aluminum (111) (clean starting surface, added hydrogen coverage 10.9 nm⁻²), recoil ejection of AlH from the surface, kick along the outward normal to the group AlH as a whole, which has 3 Al-Al and 3 Al-H bonds to the surface and whose Al lies 1.58 Å below the highest atom, 0.83 nm² cell at 0 K, one trajectory after a recoil of 4.123 eV, the departing fragment being the kicked atoms with any ligands that hung on them, less any that have broken away
functional: r2SCAN molecular dynamics
remark: the fragment may still share charge with the slab where its flight was stopped
largest surface-ward force on the departing fragment: 3.11 eV/Å
height of the departing fragment above its starting position at the greatest restoring force: 1.15 Å